First-principles data

PBE0-D3(BJ) gives gaseous Zn(hfac)2 (hfac: hexafluoroacetylacetonato) a dipole moment of the molecule, μ of 0.00 D, an orbital energy of the HOMO of -8.37 eV, a calculated ε_LUMO − ε_HOMO of 5.12 eV, a zero-point vibrational correction of 354.7 kJ/mol, a standard molar entropy at 298 K of 717 J/(mol K) and a harmonic wavenumber of the strongest infrared band of 1243 cm⁻¹.

scalar-relativistic r2SCAN gives an isolated neutral Mn–Rh atom pair (lowest electronic state found, positive if the Rh end is positive) a dipole at 2 Å internuclear separation of -0.55 D.